Calculated properties

Formula; Space group; Case; observed; Functional; Result
Mo2S3Se; P-3m1; Cl substituting for S (site 1 of 3), 1 in 18; -; PBE+D3(BJ); "unit-cell edge length a 3.176 Å; c-axis length 24.53 Å; avg. dopant–NN distance (3 neighbors) 2.493 Å; change in average atomic volume -0.043 %"
LiInTa2N4 (lithium indium tantalum nitride); I-4m2, No. 119; -; -; PBEsol; "unit-cell edge length a 4.351 Å; c-axis length 8.913 Å"
Ge7Si; P3m1, No. 156; Ga_Ge (site 2 of 7), 14.3% Ga substitution; -; r2SCAN; "unit-cell edge length a 3.961 Å; c-axis length 13.23 Å; avg. dopant–NN distance (4 neighbors) 2.463 Å; change in average atomic volume 0.339 %"
FeNi2 intermetallic; I4/mmm, No. 139; -; -; PBE; "unit-cell edge length a 2.518 Å; c-axis length 10.59 Å"
Ti2Ni2GeSi; Pmn2_1, No. 31; -; -; PBE; "unit-cell edge length a 3.707 Å; b-axis length 6.222 Å; c-axis length 7.096 Å; volumetric mass density 6.369 g/cm³; mean NN distance 2.422 Å; Si–neighbour distance averaged over the 9 closest atoms 2.493 Å"
WMoSe4 (tungsten molybdenum selenide); Pmma, No. 51; -; -; PBE+D3(BJ); "unit-cell edge length a 12.74 Å; b-axis length 3.277 Å; c-axis length 5.677 Å; volumetric mass density 8.347 g/cm³; mean NN distance 2.529 Å; average layer-to-layer distance 6.369 Å"
In5AlP6; P-4m2; -; -; PBE; "unit-cell edge length a 4.155 Å; c-axis length 17.65 Å"
MoSe2; -; sheet; -; PBEsol; "unit-cell edge length a 3.267 Å; mean NN distance 2.515 Å; vertical height h between the lowest and highest atoms 3.329 Å; Se–neighbour distance averaged over the 3 closest atoms 2.515 Å"
In2Ga2Se3Te; P3m1, No. 156; Sb_Se (site 1 of 3), 1 out of 12; -; PBE+D3(BJ); "unit-cell edge length a 4.008 Å; c-axis length 16.22 Å; avg. dopant–NN distance (3 neighbors) 2.769 Å; change in average atomic volume 0.648 %"
Au2Cu; P-3m1; Zn substituting for Au, 1 in 18; -; PBEsol; "unit-cell edge length a 2.833 Å; c-axis length 6.577 Å; avg. dopant–NN distance (12 neighbors) 2.773 Å; change in average atomic volume -0.766 %"
NbP (niobium phosphide); I4_1md, No. 109; -; a = 3.334, c = 11.378 Å (β, NbAs type); r2SCAN; "unit-cell edge length a 3.339 Å; c-axis length 11.46 Å"
ZrSn3S8; R-3m; -; -; PBE; "unit-cell edge length a 7.470 Å; c-axis length 18.25 Å"